amorphous InGaZnO4 of low density (5.53 g/cm³), In atom (neighbours O at 2.13, 2.13, 2.17, 2.19, 2.24 and 2.25 Å; nearest metal Ga at 3.10 Å; 5.23 Å from the defect) at an O vacancy (charge +1; the missing O was bonded to 1 In, 1 Ga and 1 Zn; nearest metals In at 2.3 Å, Zn at 2.3 Å, Ga at 2.6 Å, Zn at 3.2 Å and Zn at 3.4 Å) | DFT (r2SCAN) (remark: a learned potential made the glass; it may ionize in a larger cell) | local s spin magnetization inside the PAW sphere: 0.003 electrons | np↑ − np↓ within the atomic PAW sphere: 0.000 electrons | d contribution to the atomic spin moment inside the PAW sphere: 0.000 electrons